Calculated properties

With PBE0-D3(BJ)/SMD//B3LYP-D4, we obtain for the aqueous cleavage of the Si-H bond of Si(SiH3)(PH2)(OH)-H (a cluster model of silicon with phosphorus) by F⁻ (extra explicit waters: 3, etchant: 1 M, mechanism: associative, path: alternative to the lowest found) (remark: this method missed its lab check) a Gibbs free energy barrier at 25 °C (largest rise from the reactants or any preceding minimum) of 80.2 kJ/mol. With r²SCAN-D4/SMD//B3LYP-D4, we obtain for the aqueous cleavage of the Si-N bond of Si(OPO(OH)2)(OH)2-NHSiH3 (a cluster model of nitride in phosphoric acid) by HF2⁻ (3 additional explicit water molecules, 1 M etchant, associative mechanism) (remark: this method missed its lab check; ωB97M-V's Si-N barriers are far below those from measured etch rates) a Gibbs free energy barrier at 25 °C (largest rise from the reactants or any preceding minimum) of 28.4 kJ/mol and a log10 k (Eyring, per bond, k in s⁻¹, 25 °C, 1 M etchant) of 7.8. With PBE0-D3(BJ)/SMD//B3LYP-D4, we obtain for the reaction [In(OH)<sub>3</sub>–NH<sub>2</sub>]⁻(aq) + OH⁻(aq) (In–N cleavage, cluster model of InN in base) (3 extra explicit H2O, [etchant] = 1 M, hydrolysis pathway) (remark: this method missed its lab check; continuum solvation is poor at so high a charge; the metal has fewer neighbors than in many solids, so may react far more easily than its film; the metal may hold too few waters; ωB97M-V's barriers on metals are below measured ones) a Gibbs free energy barrier at 25 °C (largest rise from the reactants or any preceding minimum) of 19.7 kJ/mol and a log10 k (Eyring, per bond, k in s⁻¹, 25 °C, 1 M etchant) of 9.3. With r²SCAN-D4/SMD//B3LYP-D4, we obtain for Si–Si bond rupture in aqueous medium with HF as the etching species (silicon represented by the cluster Si(OH)<sub>3</sub>–SiH<sub>3</sub>) (extra explicit waters: 4, etchant: 1 M, mechanism: associative, path: alternative to the lowest found) (remark: this method missed its lab check) a Gibbs free energy barrier at 25 °C (largest rise from the reactants or any preceding minimum) of 66.0 kJ/mol. With DLPNO-CCSD(T)/CBS//B3LYP-D4 plus ωB97M-V/SMD solvation, we obtain for the hydrolysis of the Si-Si bond in SiH<sub>2</sub>(OH)-SiH<sub>2</sub>SiH<sub>3</sub> (a cluster model of silicon) in aqueous solution (pure water, 3 explicit water molecules added, direct reaction, no adduct formed) (remark: this method missed its lab check) a Gibbs free energy barrier at 25 °C (largest rise from the reactants or any preceding minimum) of 105.9 kJ/mol and a per-bond log10 TST rate (rate in s⁻¹) in water alone at T = 25 °C of -5.8. Calculations on neutral aqueous hydrolysis of B(OH)<sub>2</sub>–OB(OH)<sub>2</sub> (a cluster mimicking B<sub>2</sub>O<sub>3</sub>) at the B–O bond (neat H₂O, associative path, 3 added explicit H₂O) with r²SCAN-D4/SMD//B3LYP-D4 (remark: this method missed its lab check) yield a Gibbs free energy barrier at 25 °C (largest rise from the reactants or any preceding minimum) of 43.7 kJ/mol and a per-bond log10 TST rate (rate in s⁻¹) in water alone at T = 25 °C of 5.1. With DLPNO-CCSD(T)/CBS//B3LYP-D4 plus ωB97M-V/SMD solvation, we obtain for the aqueous HF + HCl etch step that breaks the Si-O bond of the SiO<sub>2</sub> model cluster Si(OH)<sub>2</sub>F-OSiH<sub>3</sub> (3 extra explicit H2O, [preassociated etchant] = 1 M, associative mechanism) (remark: this method missed its lab check) a Gibbs free energy barrier at 25 °C (largest rise from the reactants or any preceding minimum) of 49.4 kJ/mol and a log10 of the pseudo-first-order Eyring rate constant per bond in s⁻¹ at 25 °C and 1 mol/L preassociated etchant of 4.1. Calculations on Ga-Sb bond breaking by OH⁻(aq) in GaSb modeled as a Ga(OH)<sub>2</sub>(H<sub>2</sub>O)-SbH<sub>2</sub> cluster (3 extra explicit H2O, [etchant] = 1 M, hydrolysis pathway) with PBE0-D3(BJ)/SMD//B3LYP-D4 (remark: this method missed its lab check; the metal has fewer neighbors than in many solids, so may react far more easily than its film; the metal may hold too few waters; ωB97M-V's barriers on metals are below measured ones) yield a Gibbs free energy barrier at 25 °C (largest rise from the reactants or any preceding minimum) of 75.5 kJ/mol and a log10 k (Eyring, per bond, k in s⁻¹, 25 °C, 1 M etchant) of -0.4. Calculations on the aqueous cleavage of the Si-O bond of Si(OH)-O at a corner of the prism Si6O9, on the edge between its two triangles, whose other corners bear H (a cluster model of SiO2) by HF with H3O⁺ (3 further explicit waters, etchant at 1 mol/L, its parts already together, an alternative to the lowest path found, associative path) with ωB97M-V/C-PCM//B3LYP-D4 (remark: this method missed its lab check) yield a Gibbs free energy barrier at 25 °C (largest rise from the reactants or any preceding minimum) of 77.2 kJ/mol. Calculations on HCl attack on a Ti(OH)<sub>3</sub>-OTi(OH)<sub>3</sub> cluster representing TiO<sub>2</sub> with Ti–O bond rupture in aqueous medium (microsolvated by 3 additional H2O, c(preassociated etchant) = 1 mol/L, entering ligand first adds to the metal center) with ωB97M-V/C-PCM//B3LYP-D4 (remark: this method missed its lab check; the metal has fewer neighbors than in many solids, so may react far more easily than its film; the metal may hold too few waters; ωB97M-V's barriers on metals are below measured ones; forms with a further bridge, which can be much lower, were left out) yield a Gibbs free energy barrier at 25 °C (largest rise from the reactants or any preceding minimum) of 54.7 kJ/mol and a log10 of the pseudo-first-order Eyring rate constant per bond in s⁻¹ at 25 °C and 1 mol/L preassociated etchant of 3.2. With ωB97M-V/SMD//B3LYP-D4, we obtain for HF attack on a SiF<sub>3</sub>-OSiH<sub>3</sub> cluster representing SiO<sub>2</sub> with Si–O bond rupture in aqueous medium (3 additional explicit water molecules, 1 M etchant, associative mechanism) (remark: this method missed its lab check) a Gibbs free energy barrier at 25 °C (largest rise from the reactants or any preceding minimum) of 33.7 kJ/mol, a log10 k (Eyring, per bond, k in s⁻¹, 25 °C, 1 M etchant) of 6.9 and a log10 of the dilute-limit bimolecular TST rate constant per bond in M⁻¹ s⁻¹ at 25 °C of 6.9. With PBE0-D3(BJ)/SMD//B3LYP-D4, we obtain for the aqueous cleavage of the Si-O bond of Si(CH3)-O at a corner of the cage Si4O6, whose other corners bear H (a cluster model of a low-k organosilicate) by HF with H3O⁺ (+3 explicit H2O, [preassociated etchant] = 1 M, direct path, no adduct, not the lowest found) (remark: this method missed its lab check) a Gibbs free energy barrier at 25 °C (largest rise from the reactants or any preceding minimum) of 80.9 kJ/mol. Calculations on wet-chemical Si-H bond oxidation by aqueous PAA (peracetic acid) in a Si(SiH<sub>3</sub>)<sub>2</sub>(OH)-H cluster representing silicon (3 additional explicit water molecules, 1 M etchant, single-step oxidation, alternative to the lowest pathway found) with ωB97M-V/SMD//B3LYP-D4 (remark: this method missed its lab check; probably too high, as this functional overestimates saddles with a long O-O bond) yield a Gibbs free energy barrier at 25 °C (largest rise from the reactants or any preceding minimum) of 127.8 kJ/mol. Calculations on Si-Ge bond breaking by OH⁻(aq) in SiGe modeled as a SiH(OH)<sub>2</sub>-GeH<sub>3</sub> cluster (3 additional explicit water molecules, 1 M etchant, associative mechanism) with r²SCAN-D4/SMD//B3LYP-D4 (remark: this method missed its lab check; ωB97M-V's barriers for Ge and SiGe are far above those from measured etch rates) yield a Gibbs free energy barrier at 25 °C (largest rise from the reactants or any preceding minimum) of 48.4 kJ/mol and a log10 k (Eyring, per bond, k in s⁻¹, 25 °C, 1 M etchant) of 4.3. With PBE0-D3(BJ)/SMD//B3LYP-D4, we obtain for the aqueous cleavage of the Si-O bond of SiF3-OSiF3 (a cluster model of SiO2) by F⁻ (3 further explicit waters, etchant at 1 mol/L, associative path) (remark: this method missed its lab check) a Gibbs free energy barrier at 25 °C (largest rise from the reactants or any preceding minimum) of 37.1 kJ/mol and a log10 k (Eyring, per bond, k in s⁻¹, 25 °C, 1 M etchant) of 6.3. With LC-ωPBE-D3(BJ)/SMD//B3LYP-D4, we obtain for H<sub>3</sub>PO<sub>4</sub> attack on a SiF<sub>3</sub>-OSi(OH)<sub>3</sub> cluster representing SiO<sub>2</sub> with Si–O bond rupture in aqueous medium (extra explicit waters: 3, etchant: 1 M, mechanism: associative, path: alternative to the lowest found) (remark: this method missed its lab check) a Gibbs free energy barrier at 25 °C (largest rise from the reactants or any preceding minimum) of 63.5 kJ/mol. With r²SCAN-D4/SMD//B3LYP-D4, we obtain for Ga-As bond breaking by OH⁻(aq) in GaAs modeled as a Ga(OH)<sub>2</sub>(H<sub>2</sub>O)-AsH<sub>2</sub> cluster (6 extra explicit H2O, [etchant] = 1 M, hydrolysis pathway) (remark: this method missed its lab check; rough, as its top isn't a saddle; the metal has fewer neighbors than in many solids, so may react far more easily than its film; the metal may hold too few waters; ωB97M-V's barriers on metals are below measured ones) a Gibbs free energy barrier at 25 °C (largest rise from the reactants or any preceding minimum) of 73.4 kJ/mol and a log10 k (Eyring, per bond, k in s⁻¹, 25 °C, 1 M etchant) of -0.1. Calculations on the cleavage of the Y-O bond in Y(OH)<sub>2</sub>(H<sub>2</sub>O)-OSi(OH)<sub>3</sub> (a model cluster for Y silicate) by aqueous HF (explicit solvation by 3 extra H2O, etchant conc. 1 M, alternate mechanism to the lowest found, via initial addition of the new ligand to the metal) with PBE0-D3(BJ)/SMD//B3LYP-D4 (remark: this method missed its lab check; the metal has fewer neighbors than in many solids, so may react far more easily than its film; the metal may hold too few waters; ωB97M-V's barriers on metals are below measured ones; forms with a further bridge, which can be much lower, were left out) yield a Gibbs free energy barrier at 25 °C (largest rise from the reactants or any preceding minimum) of 45.1 kJ/mol. Calculations on the aqueous cleavage of the Si-N bond of Si(OH)2-NH in the ring Si(OH)2NH(SiH2NH) (a cluster model of silicon nitride) by HF with H3O⁺ (1 M pre-complexed etchant, +3 explicit H2O, associative route, alternative to the lowest route found) with LC-ωPBE-D3(BJ)/SMD//B3LYP-D4 (remark: this method missed its lab check; rough, as a constrained structure stands in for a saddle; ωB97M-V's Si-N barriers are far below those from measured etch rates) yield a Gibbs free energy barrier at 25 °C (largest rise from the reactants or any preceding minimum) of 15.6 kJ/mol. With ωB97M-V/SMD//B3LYP-D4, we obtain for the breaking of the Si-C bond in a cluster model of SiC or SiCO, Si(CH<sub>2</sub>SiH<sub>3</sub>)<sub>2</sub>(OH)-CH<sub>2</sub>SiH<sub>3</sub>, by H2O in the aqueous phase (pure water, 3 explicit water molecules added, direct reaction, no adduct formed) (remark: this method missed its lab check) a Gibbs free energy barrier at 25 °C (largest rise from the reactants or any preceding minimum) of 183.3 kJ/mol and a per-bond log10 TST rate (rate in s⁻¹) in water alone at T = 25 °C of -19.3. With ωB97M-V/C-PCM//B3LYP-D4, we obtain for Si–O scission in SiO<sub>2</sub> by NH<sub>2</sub>OH(aq) (attacking atom: O, cluster model: Si(OH)<sub>3</sub>-OSiH<sub>3</sub>) (3 additional explicit water molecules, 1 M etchant, associative mechanism) (remark: this method missed its lab check) a Gibbs free energy barrier at 25 °C (largest rise from the reactants or any preceding minimum) of 88.2 kJ/mol and a log10 k (Eyring, per bond, k in s⁻¹, 25 °C, 1 M etchant) of -2.7. With PBE0-D3(BJ)/SMD//B3LYP-D4, we obtain for aqueous-phase Si–N bond cleavage by H2O in the silicon nitride model cluster Si(NH<sub>2</sub>)<sub>2</sub>F-NHSiH<sub>3</sub> (neat H₂O, associative path, 4 added explicit H₂O) (remark: this method missed its lab check; ωB97M-V's Si-N barriers are far below those from measured etch rates) a Gibbs free energy barrier at 25 °C (largest rise from the reactants or any preceding minimum) of 50.3 kJ/mol and a per-bond log10 TST rate (rate in s⁻¹) in water alone at T = 25 °C of 4.0. With LC-ωPBE-D3(BJ)/SMD//B3LYP-D4, we obtain for the aqueous-phase oxidation of SiH<sub>2</sub>(OH)-Ge(SiH<sub>3</sub>)<sub>3</sub> (a cluster representing SiGe) at the Si-Ge bond by the HO<sub>2</sub>⁻ ion (reactants plus 3 explicit H2O, etchant conc. 1 M, multistep oxidative route) (remark: this method missed its lab check; ωB97M-V's barriers for Ge and SiGe are far above those from measured etch rates) a Gibbs free energy barrier at 25 °C (largest rise from the reactants or any preceding minimum) of 45.2 kJ/mol and a log10 k (Eyring, per bond, k in s⁻¹, 25 °C, 1 M etchant) of 4.9. Calculations on HCl-mediated Al–O bond scission in [Al(OH)<sub>3</sub>–OSi(OH)<sub>3</sub>]⁻ (Al silicate cluster model) in water (microsolvated by 3 additional H2O, c(preassociated etchant) = 1 mol/L, entering ligand first adds to the metal center) with ωB97M-V/SMD//B3LYP-D4 (remark: this method missed its lab check; the metal has fewer neighbors than in many solids, so may react far more easily than its film; the metal may hold too few waters; ωB97M-V's barriers on metals are below measured ones; forms with a further bridge, which can be much lower, were left out) yield a Gibbs free energy barrier at 25 °C (largest rise from the reactants or any preceding minimum) of 52.1 kJ/mol and a log10 of the pseudo-first-order Eyring rate constant per bond in s⁻¹ at 25 °C and 1 mol/L preassociated etchant of 3.7. Calculations on the aqueous cleavage of the Si-As bond of Si(OH)3-AsH2 (a cluster model of arsenic-doped silicon) by water (3 additional explicit water molecules, pure water, associative pathway, not the lowest one found) with ωB97M-V/SMD//B3LYP-D4 (remark: this method missed its lab check) yield a Gibbs free energy barrier at 25 °C (largest rise from the reactants or any preceding minimum) of 73.3 kJ/mol. Calculations on the aqueous HF + H<sub>3</sub>PO<sub>4</sub> etch step that breaks the Si-O bond of the SiO<sub>2</sub> model cluster Si(OH)<sub>3</sub>-OSiH<sub>3</sub> (3 extra explicit H2O, [preassociated etchant] = 1 M, associative mechanism) with PBE0-D3(BJ)/SMD//B3LYP-D4 (remark: this method missed its lab check) yield a Gibbs free energy barrier at 25 °C (largest rise from the reactants or any preceding minimum) of 49.8 kJ/mol and a log10 of the pseudo-first-order Eyring rate constant per bond in s⁻¹ at 25 °C and 1 mol/L preassociated etchant of 4.1. Calculations on the aqueous Si(OSiH<sub>3</sub>)F<sub>2</sub>-OSiH<sub>3</sub> + H<sub>2</sub>O<sub>2</sub> reaction (Si–O cleaved, etchant O–O bond preserved, SiO<sub>2</sub> cluster model) (extra explicit waters: 3, etchant: 1 M, mechanism: associative, path: alternative to the lowest found) with LC-ωPBE-D3(BJ)/SMD//B3LYP-D4 (remark: this method missed its lab check) yield a Gibbs free energy barrier at 25 °C (largest rise from the reactants or any preceding minimum) of 84.4 kJ/mol. With PBE0-D3(BJ)/SMD//B3LYP-D4, we obtain for the aqueous cleavage of the Sc-O bond of Sc(OH)F(H2O)-OSc(OH)2(H2O) (a cluster model of Sc2O3) by HCl (3 further explicit waters, etchant at 1 mol/L, its parts already together, a path on which the metal first binds the new group) (remark: this method missed its lab check; the metal has fewer neighbors than in many solids, so may react far more easily than its film; the metal may hold too few waters; ωB97M-V's barriers on metals are below measured ones; forms with a further bridge, which can be much lower, were left out) a Gibbs free energy barrier at 25 °C (largest rise from the reactants or any preceding minimum) of 50.0 kJ/mol and a log10 of the pseudo-first-order Eyring rate constant per bond in s⁻¹ at 25 °C and 1 mol/L preassociated etchant of 4.0. With ωB97M-V/C-PCM//B3LYP-D4, we obtain for the aqueous cleavage of the Si-Ge bond of Si(OSiH3)2(GeH3)-GeH3 (a cluster model of SiGe under its native oxide) by water (pure water, 3 explicit water molecules added, direct reaction, no adduct formed) (remark: this method missed its lab check; ωB97M-V's barriers for Ge and SiGe are far above those from measured etch rates) a Gibbs free energy barrier at 25 °C (largest rise from the reactants or any preceding minimum) of 81.0 kJ/mol and a per-bond log10 TST rate (rate in s⁻¹) in water alone at T = 25 °C of -1.4. Calculations on the aqueous cleavage of the Si-O bond of Si(CH3)(OH)2-OSiH3 (a cluster model of a low-k organosilicate) by HF with acetic acid (3 further explicit waters, etchant at 1 mol/L, its parts already together, associative path) with ωB97M-V/C-PCM//B3LYP-D4 (remark: this method missed its lab check) yield a Gibbs free energy barrier at 25 °C (largest rise from the reactants or any preceding minimum) of 67.1 kJ/mol and a log10 of the pseudo-first-order Eyring rate constant per bond in s⁻¹ at 25 °C and 1 mol/L preassociated etchant of 1.0. Calculations on the aqueous cleavage of the Sc-O bond of Sc(OH)F(H2O)-OSc(OH)2(H2O) (a cluster model of Sc2O3) by water (3 further explicit waters, in pure water, hydrolysis) with PBE0-D3(BJ)/SMD//B3LYP-D4 (remark: this method missed its lab check; the metal has fewer neighbors than in many solids, so may react far more easily than its film; the metal may hold too few waters; ωB97M-V's barriers on metals are below measured ones; forms with a further bridge, which can be much lower, were left out) yield a Gibbs free energy barrier at 25 °C (largest rise from the reactants or any preceding minimum) of 36.1 kJ/mol and a per-bond log10 TST rate (rate in s⁻¹) in water alone at T = 25 °C of 6.5. Calculations on the aqueous Ge(OGeH<sub>3</sub>)(OH)<sub>2</sub>-OGeH<sub>3</sub> + H<sub>2</sub>O<sub>2</sub> reaction (Ge–O cleaved, etchant O–O bond preserved, GeO<sub>2</sub> cluster model) (3 additional explicit water molecules, 1 M etchant, associative mechanism) with r²SCAN-D4/SMD//B3LYP-D4 (remark: this method missed its lab check; a lower path may exist) yield a Gibbs free energy barrier at 25 °C (largest rise from the reactants or any preceding minimum) of 52.7 kJ/mol and a log10 k (Eyring, per bond, k in s⁻¹, 25 °C, 1 M etchant) of 3.6.